Calculated properties

Crystal & Space group & System & Theory & Remark & Result \\
\hline
beta-gallia & C2/m & B dopant on a Ga site (B$_\text{Ga}$), neutral, B off-center at the tetrahedral Ga site, defect concentration 1 × 10²⁰ cm⁻³ & HSE06 (partly with r2SCAN force constants) + T-matrix and Boltzmann transport & the same calculation in r2SCAN missed its lab check & mean rate of pure mass-difference scattering of phonons by defects at 1.5 THz 0.26 ns⁻¹; mean rate of pure mass-difference scattering of phonons by defects at 2 THz 0.90 ns⁻¹; mean rate of pure mass-difference scattering of phonons by defects at 3 THz 3.6 ns⁻¹; mean rate of pure mass-difference scattering of phonons by defects at 4 THz 14 ns⁻¹; mean rate of pure mass-difference scattering of phonons by defects at 6 THz 49 ns⁻¹ \\
ZB gallium(III) arsenide & - & C dopant on a Ga site (C$_\text{Ga}$), charge 0, 1 unpaired e⁻, defect conc. 1E20/cm³ & r2SCAN + T-matrix and Boltzmann transport & this method missed its lab check; leaves out scattering by the defect's spin or reorientation; the change in the bonds probably reaches beyond the atoms calculated & mean rate of pure mass-difference scattering of phonons by defects at 0.5 THz 0.0073 ns⁻¹; mean rate of pure mass-difference scattering of phonons by defects at 1 THz 0.13 ns⁻¹; mean rate of pure mass-difference scattering of phonons by defects at 1.5 THz 0.79 ns⁻¹; mean rate of pure mass-difference scattering of phonons by defects at 2 THz 4.4 ns⁻¹; mean rate of pure mass-difference scattering of phonons by defects at 3 THz 35 ns⁻¹; mean rate of pure mass-difference scattering of phonons by defects at 4 THz 10 ns⁻¹ \\
cubic aluminum arsenide & - & Hf dopant on an Al site (Hf$_\text{Al}$), charge +1, defect conc. 1E20 cm-3, w/o free-carrier scattering & PBEsol (partly with r2SCAN force constants) + T-matrix and Boltzmann transport & the same calculation in r2SCAN missed its lab check on dopants that give free carriers & mean rate of pure mass-difference scattering of phonons by defects at 0.5 THz 0.091 ns⁻¹; mean rate of pure mass-difference scattering of phonons by defects at 1 THz 2.6 ns⁻¹; mean rate of pure mass-difference scattering of phonons by defects at 1.5 THz 57 ns⁻¹; mean rate of pure mass-difference scattering of phonons by defects at 2 THz 110 ns⁻¹; mean rate of pure mass-difference scattering of phonons by defects at 3 THz 34 ns⁻¹; mean rate of pure mass-difference scattering of phonons by defects at 4 THz 31 ns⁻¹ \\
alpha-aluminium oxide & R$\bar{3}$c & Sb dopant on an Al site (Sb$_\text{Al}$), charge +2, defect conc. 1E20 cm-3, w/o free-carrier scattering & HSE06 (partly with r2SCAN force constants) + T-matrix and Boltzmann transport & the same calculation in r2SCAN missed its lab check on dopants that give free carriers & mean rate of pure mass-difference scattering of phonons by defects at 2 THz 1.3 ns⁻¹; mean rate of pure mass-difference scattering of phonons by defects at 3 THz 12 ns⁻¹; mean rate of pure mass-difference scattering of phonons by defects at 4 THz 110 ns⁻¹; mean rate of pure mass-difference scattering of phonons by defects at 6 THz 140 ns⁻¹; mean rate of pure mass-difference scattering of phonons by defects at 8 THz 75 ns⁻¹; mean rate of pure mass-difference scattering of phonons by defects at 12 THz 41 ns⁻¹ \\
indium gallium zinc oxide & R3m & Au dopant on a Ga site (Au$_\text{Ga}$), ordered host, 1×10²⁰ defects per cm³ in charge state 0 & HSE06 (partly with r2SCAN force constants) + T-matrix and Boltzmann transport & the same calculation in r2SCAN missed its lab check; the real, disordered material conducts heat much less well & mean rate of pure mass-difference scattering of phonons by defects at 0.5 THz 0.018 ns⁻¹; mean rate of pure mass-difference scattering of phonons by defects at 1 THz 0.32 ns⁻¹; mean rate of pure mass-difference scattering of phonons by defects at 1.5 THz 2.1 ns⁻¹; mean rate of pure mass-difference scattering of phonons by defects at 2 THz 8.8 ns⁻¹; mean rate of pure mass-difference scattering of phonons by defects at 3 THz 18 ns⁻¹; mean rate of pure mass-difference scattering of phonons by defects at 4 THz 47 ns⁻¹ \\
4H-silicon carbide & - & Be dopant on a Si site (Be$_\text{Si}$), 4H polytype, Si(h) site, q = -2, no phonon-carrier scattering, defect concentration 1×10²⁰ cm⁻³ & PBEsol (partly with r2SCAN force constants) + T-matrix and Boltzmann transport & the same calculation in r2SCAN missed its lab check on dopants that give free carriers; the change in the bonds probably reaches beyond the atoms calculated & mean rate of pure mass-difference scattering of phonons by defects at 2 THz 0.036 ns⁻¹; mean rate of pure mass-difference scattering of phonons by defects at 3 THz 0.18 ns⁻¹; mean rate of pure mass-difference scattering of phonons by defects at 4 THz 0.57 ns⁻¹; mean rate of pure mass-difference scattering of phonons by defects at 6 THz 3.0 ns⁻¹; mean rate of pure mass-difference scattering of phonons by defects at 8 THz 12 ns⁻¹; mean rate of pure mass-difference scattering of phonons by defects at 12 THz 74 ns⁻¹ \\
cubic boron phosphide & - & Mo dopant on a B site (Mo$_\text{B}$), defect conc. 1E20/cm3, q = +1, 2 unpaired e⁻, excl. free-carrier scattering & r2SCAN + T-matrix and Boltzmann transport & this method missed its lab check on dopants that give free carriers; leaves out scattering by the defect's spin or reorientation & mean rate of pure mass-difference scattering of phonons by defects at 1.5 THz 0.30 ns⁻¹; mean rate of pure mass-difference scattering of phonons by defects at 2 THz 1.1 ns⁻¹; mean rate of pure mass-difference scattering of phonons by defects at 3 THz 9.5 ns⁻¹; mean rate of pure mass-difference scattering of phonons by defects at 4 THz 84 ns⁻¹; mean rate of pure mass-difference scattering of phonons by defects at 6 THz 180 ns⁻¹; mean rate of pure mass-difference scattering of phonons by defects at 8 THz 80 ns⁻¹ \\
beta-silicon nitride & - & Ge dopant on a Si site (Ge$_\text{Si}$), N$_{defect}$ = 1E+20 cm-3, zero defect charge & HSE06 (partly with r2SCAN force constants) + T-matrix and Boltzmann transport & the same calculation in r2SCAN missed its lab check; this method makes the pure crystal's conductivity far too high & mean rate of pure mass-difference scattering of phonons by defects at 2 THz 0.37 ns⁻¹; mean rate of pure mass-difference scattering of phonons by defects at 3 THz 3.0 ns⁻¹; mean rate of pure mass-difference scattering of phonons by defects at 4 THz 9.1 ns⁻¹; mean rate of pure mass-difference scattering of phonons by defects at 6 THz 85 ns⁻¹; mean rate of pure mass-difference scattering of phonons by defects at 8 THz 75 ns⁻¹; mean rate of pure mass-difference scattering of phonons by defects at 12 THz 50 ns⁻¹ \\
wurtzite AlN & P63mc & H on N's site, neutral, H relaxed off the site, like an interstitial beside a vacancy, 1e20 defects/cm³ & HSE06 (partly with r2SCAN force constants) + T-matrix and Boltzmann transport & the same calculation in r2SCAN missed its lab check & mean rate of pure mass-difference scattering of phonons by defects at 2 THz 0.025 ns⁻¹; mean rate of pure mass-difference scattering of phonons by defects at 3 THz 0.12 ns⁻¹; mean rate of pure mass-difference scattering of phonons by defects at 4 THz 0.35 ns⁻¹; mean rate of pure mass-difference scattering of phonons by defects at 6 THz 1.6 ns⁻¹; mean rate of pure mass-difference scattering of phonons by defects at 8 THz 7.4 ns⁻¹; mean rate of pure mass-difference scattering of phonons by defects at 12 THz 5.7 ns⁻¹ \\
wurtzite gallium(III) nitride & P6$_{3}$mc & Y dopant on a Ga site (Y$_\text{Ga}$), N$_{defect}$ = 1E+20 cm-3, zero defect charge & PBEsol (partly with r2SCAN force constants) + T-matrix and Boltzmann transport & the same calculation in r2SCAN missed its lab check; from a small supercell, whose images affect the defect strongly & mean rate of pure mass-difference scattering of phonons by defects at 1 THz 0.0038 ns⁻¹; mean rate of pure mass-difference scattering of phonons by defects at 1.5 THz 0.021 ns⁻¹; mean rate of pure mass-difference scattering of phonons by defects at 2 THz 0.073 ns⁻¹; mean rate of pure mass-difference scattering of phonons by defects at 3 THz 0.56 ns⁻¹; mean rate of pure mass-difference scattering of phonons by defects at 4 THz 4.6 ns⁻¹; mean rate of pure mass-difference scattering of phonons by defects at 6 THz 6.4 ns⁻¹ \\
zincblende indium(III) arsenide & F$\bar{4}$3m & Sn dopant on an As site (Sn$_\text{As}$), charge -1, defect conc. 1E20 cm-3, w/o free-carrier scattering & HSE06 (partly with r2SCAN force constants) + T-matrix and Boltzmann transport & the same calculation in r2SCAN missed its lab check on dopants that give free carriers & mean rate of pure mass-difference scattering of phonons by defects at 0.5 THz 0.0084 ns⁻¹; mean rate of pure mass-difference scattering of phonons by defects at 1 THz 0.23 ns⁻¹; mean rate of pure mass-difference scattering of phonons by defects at 1.5 THz 3.7 ns⁻¹; mean rate of pure mass-difference scattering of phonons by defects at 2 THz 2.3 ns⁻¹ \\
wurtzite indium(III) nitride & - & Zn dopant on an In site (Zn$_\text{In}$), charge -1, defect conc. 1E20 cm-3, w/o free-carrier scattering & r2SCAN + T-matrix and Boltzmann transport & this method missed its lab check on dopants that give free carriers & mean rate of pure mass-difference scattering of phonons by defects at 0.5 THz 0.0037 ns⁻¹; mean rate of pure mass-difference scattering of phonons by defects at 1 THz 0.058 ns⁻¹; mean rate of pure mass-difference scattering of phonons by defects at 1.5 THz 0.29 ns⁻¹; mean rate of pure mass-difference scattering of phonons by defects at 2 THz 0.98 ns⁻¹; mean rate of pure mass-difference scattering of phonons by defects at 3 THz 10 ns⁻¹; mean rate of pure mass-difference scattering of phonons by defects at 4 THz 25 ns⁻¹ \\
cubic gallium(III) phosphide & - & vanadium dopant on a Ga site, neutral defect with 2 unpaired electrons, concentration 1 × 10²⁰ cm⁻³ & HSE06 (partly with r2SCAN force constants) + T-matrix and Boltzmann transport & the same calculation in r2SCAN missed its lab check; leaves out scattering by the defect's spin or reorientation; from a small supercell, whose images affect the defect strongly & mean rate of pure mass-difference scattering of phonons by defects at 0.5 THz 0.00064 ns⁻¹; mean rate of pure mass-difference scattering of phonons by defects at 1 THz 0.011 ns⁻¹; mean rate of pure mass-difference scattering of phonons by defects at 1.5 THz 0.067 ns⁻¹; mean rate of pure mass-difference scattering of phonons by defects at 2 THz 0.28 ns⁻¹; mean rate of pure mass-difference scattering of phonons by defects at 3 THz 4.1 ns⁻¹ \\
bixbyite indium sesquioxide & - & Al dopant on an In site (Al$_\text{In}$), 1 × 10²⁰ cm⁻³ neutral defects on S$_{6}$ indium sites & HSE06 (partly with r2SCAN force constants) + T-matrix and Boltzmann transport & the same calculation in r2SCAN missed its lab check & mean rate of pure mass-difference scattering of phonons by defects at 0.5 THz 0.0084 ns⁻¹; mean rate of pure mass-difference scattering of phonons by defects at 1 THz 0.13 ns⁻¹; mean rate of pure mass-difference scattering of phonons by defects at 1.5 THz 0.60 ns⁻¹; mean rate of pure mass-difference scattering of phonons by defects at 2 THz 1.9 ns⁻¹; mean rate of pure mass-difference scattering of phonons by defects at 3 THz 15 ns⁻¹; mean rate of pure mass-difference scattering of phonons by defects at 4 THz 26 ns⁻¹ \\
silicon-I & - & substitutional Ta (Ta$_\text{Si}$), defect conc. 1E20/cm3, q = -1, 2 unpaired e⁻, excl. free-carrier scattering & PBEsol (partly with r2SCAN force constants) + T-matrix and Boltzmann transport & the same calculation in r2SCAN missed its lab check on dopants that give free carriers; leaves out scattering by the defect's spin or reorientation; from a small supercell, whose images affect the defect strongly & mean rate of pure mass-difference scattering of phonons by defects at 1 THz 1.4 ns⁻¹; mean rate of pure mass-difference scattering of phonons by defects at 1.5 THz 14 ns⁻¹; mean rate of pure mass-difference scattering of phonons by defects at 2 THz 220 ns⁻¹; mean rate of pure mass-difference scattering of phonons by defects at 3 THz 82 ns⁻¹; mean rate of pure mass-difference scattering of phonons by defects at 4 THz 50 ns⁻¹; mean rate of pure mass-difference scattering of phonons by defects at 6 THz 59 ns⁻¹ \\
diamond-cubic germanium & Fd$\bar{3}$m & substitutional O (O$_\text{Ge}$), charge state -1, 1 unpaired electron, off-center O, resembling a vacancy-interstitial pair, phonon-carrier scattering neglected, defect concentration 1×10²⁰ cm⁻³ & HSE06 (partly with r2SCAN force constants) + T-matrix and Boltzmann transport & the same calculation in r2SCAN missed its lab check on dopants that give free carriers; leaves out scattering by the defect's spin or reorientation; from a small supercell, whose images affect the defect strongly; rough, as an atom is too loosely held to be harmonic & mean rate of pure mass-difference scattering of phonons by defects at 0.5 THz 0.0062 ns⁻¹; mean rate of pure mass-difference scattering of phonons by defects at 1 THz 0.10 ns⁻¹; mean rate of pure mass-difference scattering of phonons by defects at 1.5 THz 0.57 ns⁻¹; mean rate of pure mass-difference scattering of phonons by defects at 2 THz 3.3 ns⁻¹; mean rate of pure mass-difference scattering of phonons by defects at 3 THz 23 ns⁻¹; mean rate of pure mass-difference scattering of phonons by defects at 4 THz 40 ns⁻¹ \\
zincblende Ge$_{0.5}$Si$_{0.5}$ & - & Pb dopant on a Ge site (Pb$_\text{Ge}$), ordered host, 1×10²⁰ defects per cm³ in charge state 0 & r2SCAN + T-matrix and Boltzmann transport & this method missed its lab check; the real, disordered material conducts heat much less well & mean rate of pure mass-difference scattering of phonons by defects at 0.5 THz 0.036 ns⁻¹; mean rate of pure mass-difference scattering of phonons by defects at 1 THz 0.77 ns⁻¹; mean rate of pure mass-difference scattering of phonons by defects at 1.5 THz 7.9 ns⁻¹; mean rate of pure mass-difference scattering of phonons by defects at 2 THz 110 ns⁻¹; mean rate of pure mass-difference scattering of phonons by defects at 3 THz 56 ns⁻¹; mean rate of pure mass-difference scattering of phonons by defects at 4 THz 39 ns⁻¹ \\
wurtzite zinc(II) oxide & P6$_{3}$mc & Cd dopant on a Zn site (Cd$_\text{Zn}$), N$_{defect}$ = 1E+20 cm-3, zero defect charge & r2SCAN + T-matrix and Boltzmann transport & this method missed its lab check & mean rate of pure mass-difference scattering of phonons by defects at 1.5 THz 0.70 ns⁻¹; mean rate of pure mass-difference scattering of phonons by defects at 2 THz 3.5 ns⁻¹; mean rate of pure mass-difference scattering of phonons by defects at 3 THz 20 ns⁻¹; mean rate of pure mass-difference scattering of phonons by defects at 4 THz 15 ns⁻¹ \\
cubic boron arsenide & - & Sb dopant on a B site (Sb$_\text{B}$), defect charge +1, spin moment 1 μ$_{B}$, 1×10²⁰ defects per cm³, phonon-electron scattering not included & HSE06 (partly with r2SCAN force constants) + T-matrix and Boltzmann transport & the same calculation in r2SCAN missed its lab check on dopants that give free carriers; leaves out scattering by the defect's spin or reorientation; from a small supercell, whose images affect the defect strongly & mean rate of pure mass-difference scattering of phonons by defects at 1.5 THz 0.60 ns⁻¹; mean rate of pure mass-difference scattering of phonons by defects at 2 THz 2.5 ns⁻¹; mean rate of pure mass-difference scattering of phonons by defects at 3 THz 35 ns⁻¹; mean rate of pure mass-difference scattering of phonons by defects at 4 THz 130 ns⁻¹; mean rate of pure mass-difference scattering of phonons by defects at 6 THz 37 ns⁻¹; mean rate of pure mass-difference scattering of phonons by defects at 8 THz 47 ns⁻¹ \\
magnesia & Fm$\bar{3}$m & Nb dopant on a Mg site (Nb$_\text{Mg}$), neutral defect with 3 unpaired electrons, concentration 1 × 10²⁰ cm⁻³ & PBEsol (partly with r2SCAN force constants) + T-matrix and Boltzmann transport & the same calculation in r2SCAN missed its lab check; leaves out scattering by the defect's spin or reorientation & mean rate of pure mass-difference scattering of phonons by defects at 2 THz 1.1 ns⁻¹; mean rate of pure mass-difference scattering of phonons by defects at 3 THz 11 ns⁻¹; mean rate of pure mass-difference scattering of phonons by defects at 4 THz 120 ns⁻¹; mean rate of pure mass-difference scattering of phonons by defects at 6 THz 92 ns⁻¹; mean rate of pure mass-difference scattering of phonons by defects at 8 THz 28 ns⁻¹; mean rate of pure mass-difference scattering of phonons by defects at 12 THz 19 ns⁻¹ \\
tetragonal germanium oxide & - & As dopant on a Ge site (As$_\text{Ge}$), charge +1, defect conc. 1E20 cm-3, w/o free-carrier scattering & PBEsol (partly with r2SCAN force constants) + T-matrix and Boltzmann transport & the same calculation in r2SCAN missed its lab check on dopants that give free carriers; the change in the bonds probably reaches beyond the atoms calculated & mean rate of pure mass-difference scattering of phonons by defects at 1.5 THz 0.00020 ns⁻¹; mean rate of pure mass-difference scattering of phonons by defects at 2 THz 0.00066 ns⁻¹; mean rate of pure mass-difference scattering of phonons by defects at 3 THz 0.0044 ns⁻¹; mean rate of pure mass-difference scattering of phonons by defects at 4 THz 0.026 ns⁻¹; mean rate of pure mass-difference scattering of phonons by defects at 6 THz 0.12 ns⁻¹; mean rate of pure mass-difference scattering of phonons by defects at 8 THz 0.069 ns⁻¹ \\
boron nitride & F$\bar{4}$3m & C dopant on a B site (C$_\text{B}$), charge 0, 1 unpaired e⁻, defect conc. 1E20/cm³ & r2SCAN + T-matrix and Boltzmann transport & this method missed its lab check; leaves out scattering by the defect's spin or reorientation & mean rate of pure mass-difference scattering of phonons by defects at 3 THz 0.00020 ns⁻¹; mean rate of pure mass-difference scattering of phonons by defects at 4 THz 0.00067 ns⁻¹; mean rate of pure mass-difference scattering of phonons by defects at 6 THz 0.0036 ns⁻¹; mean rate of pure mass-difference scattering of phonons by defects at 8 THz 0.013 ns⁻¹; mean rate of pure mass-difference scattering of phonons by defects at 12 THz 0.090 ns⁻¹; mean rate of pure mass-difference scattering of phonons by defects at 16 THz 0.48 ns⁻¹ \\
zincblende indium(III) phosphide & F$\bar{4}$3m & Fe dopant on an In site (Fe$_\text{In}$), neutral defect with 5 unpaired electrons, concentration 1 × 10²⁰ cm⁻³ & HSE06 (partly with r2SCAN force constants) + T-matrix and Boltzmann transport & the same calculation in r2SCAN missed its lab check; leaves out scattering by the defect's spin or reorientation & mean rate of pure mass-difference scattering of phonons by defects at 0.5 THz 0.012 ns⁻¹; mean rate of pure mass-difference scattering of phonons by defects at 1 THz 0.22 ns⁻¹; mean rate of pure mass-difference scattering of phonons by defects at 1.5 THz 1.6 ns⁻¹; mean rate of pure mass-difference scattering of phonons by defects at 2 THz 9.4 ns⁻¹; mean rate of pure mass-difference scattering of phonons by defects at 3 THz 57 ns⁻¹ \\
cubic zinc(II) selenide & - & Be dopant on a Zn site (Be$_\text{Zn}$), N$_{defect}$ = 1E+20 cm-3, zero defect charge & HSE06 (partly with r2SCAN force constants) + T-matrix and Boltzmann transport & the same calculation in r2SCAN missed its lab check; a lower structure may have been missed; this charge state may not be the stable one & mean rate of pure mass-difference scattering of phonons by defects at 0.5 THz 0.013 ns⁻¹; mean rate of pure mass-difference scattering of phonons by defects at 1 THz 0.25 ns⁻¹; mean rate of pure mass-difference scattering of phonons by defects at 1.5 THz 1.7 ns⁻¹; mean rate of pure mass-difference scattering of phonons by defects at 2 THz 9.2 ns⁻¹; mean rate of pure mass-difference scattering of phonons by defects at 3 THz 51 ns⁻¹ \\